First-principles data

compound, symmetry, system, theory, D(E) averaged from about 0.2 eV below to about 0.2 eV above E_F [states/eV per atom], energy relative to the unstrained structure [meV/atom], direction-averaged in-plane stress σ_ip (positive for tension) [GPa]
CuZr₂Sb₃, P4̄m2, "+2% biaxial strain in the (001) plane, other dimensions held", DFT (LDA), 0.532, 12.35, 4.542